First-principles data

Formula	Symmetry	Case	Theory	Result
cubic diamond (C)	-	substitutional titanium dopant, charge +1, spin 1/2, about C1 symmetry	DD-PBE0 on HSE06 geometries	total spin-up minus spin-down population of the C atoms 0.81 electrons; total spin-up minus spin-down population of the Ti atoms 0.19 electrons
monoclinic HfO2	-	complex formed by oxygen-site carbon and hafnium-site scandium, charge 0, spin 1/2, on the O site with 3 Hf at a mean 2.08 Å, about C1 symmetry	PBEsol on HSE06 geometries	total spin-up minus spin-down population of the C atoms 0.58 electrons; total spin-up minus spin-down population of the Hf atoms 0.12 electrons; total spin-up minus spin-down population of the O atoms 0.28 electrons; total spin-up minus spin-down population of the Sc atoms 0.01 electrons
3C-SiC	F-43m, no. 216	silicon-site molybdenum, 3C polytype, charge 0, spin 1, about Td symmetry	PBEsol on HSE06 geometries	total spin-up minus spin-down population of the C atoms 0.28 electrons; total spin-up minus spin-down population of the Mo atoms 1.38 electrons; total spin-up minus spin-down population of the Si atoms 0.34 electrons